| compound | symmetry | case | method | remark | result | experiment |
|---|---|---|---|---|---|---|
| La4O4SSe | P2/m | under biaxial strain of +2.4% in the (001) plane | DFT-PBEsol | - | calculated smallest direct gap 2.545 eV | - |
| intermetallic Mn3Ir3Sn2 | P4mm | - | DFT-PBE | - | net magnetic moment 1.03 μB/atom | - |
| half-Heusler ScPdSb | F-43m | - | PET-OMat-S (machine-learned potential) | - | bulk modulus 102 GPa | - |
| L12 Pd3Fe | Pm-3m | - | DFT-PBE | - | density of states within about 0.2 eV of the Fermi level 0.832 states/eV per atom; mean Fermi velocity 2.884 10⁵ m/s; spin polarisation near the Fermi level -49.55 %; largest spin moment on one atom 3.264 μB | ordered moment 3.1 μB (ordered, for Fe) |
| scandium indium nitride ScInN2 | Pmn2_1 | - | DFT-r2SCAN | - | longest distance from N to its first shell of neighbours 2.177 Å | - |
| InGaAsBi | P3m1 | lattice parameters set to InGaAsSb values | DFT-r2SCAN | doubtful | density of states within about 0.2 eV of the Fermi level 0.165 states/eV per atom | - |
| Mo6SnS8 Chevrel phase | - | uniaxial strain ∥ [0001]: -1.6% | DFT-PBEsol | - | energy relative to the unstrained cell 2.740 meV/atom; uniaxial stress, positive in tension -2.945 GPa | - |
| GeSc2Se2Te2 | - | sheet | DFT (LDA) | doubtful | work function 5.23 eV | - |